DFT results

interstitial H near the interface of amorphous HfO2 on amorphous Al2O3, 1.9 Å into the amorphous Al2O3 from interface 2, bonded to 1 O at charge +1, bonded to 2 Hf at charge -1 by HISS (remark: one site in one model; a metastable level in HSE06; the H stays a proton, with its electrons on the stack's own atoms; the same calculation in HSE06 missed its lab check) -> E(+1/0) − EV, with EV of amorphous HfO2 5.14 eV
an O vacancy with added 2 H near the interface of amorphous HfO2 on amorphous SiO2, 0.3 Å into the amorphous HfO2 from interface 1 by HSE (remark: one site in one model; this method missed its lab check) -> E(+2/0) − EV, with EV of amorphous HfO2 2.88 eV, E(0/-2) − EV, with EV of amorphous HfO2 4.47 eV